First-principles data

Formula & Symmetry & Case & Method & Largest spin moment on one atom [μB] \\
\hline
BaTaRhO6 & P312 & (11-20) surface plane, 10.5 Å film & DFT-PBEsol & 0.513 \\